BaMgSbBr in P4/nmm, #129 | HSE06 | calculated Eg 1.45 eV
WO2 in Pbcn, #60 | r2SCAN+U | density 10.23 g cm⁻³ | decomposition energy ΔEd (compound minus competing phases) 29 meV atom⁻¹ [measured: WO2 (P21/c): density = 11.05 g/cm³]
Be2B2O5 in P2_1, #4 | r2SCAN | atomic volume 7.1 Å³/atom
Sr2ZrSe4 in Cm | r2SCAN | density 4.58 g cm⁻³ | decomposition energy ΔEd (compound minus competing phases) 64 meV atom⁻¹ | energy of cohesion 4.74 eV/atom | electronic density of states at the Fermi level N(EF) 0.07 per eV per atom